Task: estimate the r2SCAN+rVV10 result for the reaction In* + 3 F* + 2 Sn(acac)2(g) → In vacancy + InF(acac)2(g) + 2 SnF(acac)(g) at a top In atom (originally bonded to 6 F) on InF₃(011̄2) (in-plane supercell area: 1.17 nm2) (remark: this method missed its lab check on which materials etch).
Answer: overall ΔE per removed atom 3.27 eV

Task: estimate the optB88-vdW//r2SCAN+rVV10 result for the reaction N-H* + Ru(acac)3 → N-Ru(acac)2* + Hacac (Ru(acac)3 = tris(acetylacetonato)ruthenium) on amorphous Si₃N₄ film surface with NH₂ and NH site densities of 4.3 and 4.3 nm⁻², respectively (2.33 nm² periodic slab model) (remark: not checked against measurements; its edge-sharing tetrahedra may be unusually reactive; one patch of a glass that a learned potential made; the slab has a lower form).
Answer: reaction energy before product desorption, relative to the separated reactants -0.34 eV, overall reaction energy, separated reactants to separated products 0.59 eV, annealed-surface reaction energy, separated reactants to separated products -0.18 eV and by-product desorption energy 0.93 eV

Task: estimate the RPBE + transition-state theory with r2SCAN vibrations result for Al vacancy in Mo3Al in Pm-3n (remark: the same calculation in r2SCAN missed its lab check on diffusion in compounds).
Answer: log₁₀ of the defect's own diffusivity (cm²/s, not multiplied by defect concentration) at 300 °C -31.2

Q: What does transition-state theory on rev-vdW-DF2//r2SCAN+rVV10 give for the reaction O-H* + AlCl3 → O-AlCl2* + HCl at a full inhibitor layer of (dimethylamino)trimethylsilane (bound by SiMe3(NMe2) + H* → SiC3H9* + C2H7N; 2.8 per nm²) on amorphous SiO2 with 4.1 OH per nm² (1.45 nm² cell, gas at 10 Pa) (remark: not checked against measurements; one patch of a glass that a learned potential made; the slab has a lower form; with estimated vibrations)?
A: The log10 of the rate constant from the adsorbed state in s⁻¹ at 250 °C is 0.3.

Task: estimate the r2SCAN result for vacancy-mediated Ni diffusion on the Mg sublattice in rock-salt magnesium oxide (path: the lowest for long-range travel, charge -2) (remark: a rival form or path lies close; the supercell may bias an open shell's anisotropy; not checked against measurements).
Answer: ΔP_min, lowest principal value of the transition-state elastic dipole tensor less the orientational average of the ground-state one (P > 0 for expansion) 0.9 eV, middle eigenvalue of ΔP = P_saddle − ⟨P_ground state⟩, with ⟨ ⟩ the average over orientations (positive for lattice expansion) 1.1 eV and max. principal value of the migration dipole tensor, transition state minus orientational average of the ground state (> 0 for expansion) 14.3 eV

Task: estimate the r2SCAN result for a self-trapped hole center in the peroxide configuration (q = +2) in amorphous In-Ga-Zn oxide (2:3:1 cation ratio) (charge +2, as a peroxide ion, with O bonded to Ga at 1.88 Å, In at 2.28 Å, and O bonded to Zn at 2.01 Å, In at 2.19 Å, In at 2.53 Å) (remark: a learned potential made the glass).
Answer: O–O bond length 1.525 Å, maximum harmonic wavenumber ν̃_max of the defect atoms, host held fixed 784 1/cm and average Bader charge of those O atoms -0.72 e

Q: What does r2SCAN+rVV10//rev-vdW-DF2 give for SiHN(C(CH₃)(NCH(CH₃)₂))(CH(CH₃)₂)(ads) on CoSi(100) with Co/Si surface termination (remark: the same calculation in rev-vdW-DF2 missed its lab check; the slab's lower magnetic state isn't used)?
A: The formation energy relative to CH₄(g), NH₃(g), SiH₄(g) and H₂(g) is 5.05 eV.

Q: What does LAK on r2SCAN geometries give for an O atom (bonded to 2 In, 1 Ga and 1 Zn at 2.01 to 2.26 Å) in amorphous indium gallium zinc oxide with an atomic ratio of In:Ga:Zn = 2:1:2 (pristine structure from quench run 4) (remark: such values missed their lab check; a learned potential made the glass)?
A: The ¹⁷O C_Q is 2.22 MHz.

Q: What does optB88-vdW//rev-vdW-DF2 give for Al-terminated Al₃Ta(110) slab carrying adsorbed Al(CH₃CH(CH₂)CH₃)(CH₃O) (remark: the same calculation in rev-vdW-DF2 missed its lab check)?
A: The formation energy referenced to solid Al and gas-phase CH₄, H₂O and H₂ is 1.08 eV.

Task: estimate the HSE06 on r2SCAN geometries result for an O atom (bonded to 3 Ga; 3.16 Å from the defect) at an O vacancy holding two H (charge +2; as one H on metal and a hydroxyl; the missing O was bonded to 3 Ga; nearest metals Ga at 1.6 Å, Ga at 2.0 Å, Ga at 2.7 Å, Ga at 3.4 Å and Ga at 3.4 Å) in amorphous Ga-Zn oxide (Ga:Zn = 2:1) (remark: such values missed their lab check; a learned potential made the glass; includes a lasting rearrangement of the glass).
Answer: ¹⁷O C_Q 5.63 MHz

Task: estimate the LDA result for Sc-substituted wurtzite GaN (25% of all cation sites) with neighboring c-plane cation layers filled one by one (stress-free conditions, Ga₃₆Sc₁₂N₄₈ computational cell, concerted polarization reversal of the whole cell via the layered hexagonal geometry) (remark: not checked against measurements).
Answer: ferroelectric switching energy barrier 299.2 meV per formula unit and relative energy of the reversed state (initial state = 0, dopants not redistributed) 0.0 meV per formula unit

Task: estimate the r2SCAN molecular dynamics result for the recoil ejection of Cl from the surface of initially clean Si(100)-p(2×2) (asymmetric dimers) with 3.4 Cl/nm² added (outermost Cl atom with 1 Cl-Si bond to the surface, 5.085 eV recoil along the outward surface normal, 1.18 nm² cell, 0 K, single trajectory).
Answer: potential energy change at 10.14 fs 0.93 eV, potential energy change at 22.5 fs 2.12 eV, potential energy change at 37.86 fs 3.13 eV, potential energy change at 57.89 fs 3.85 eV and potential energy change at 81.65 fs 4.09 eV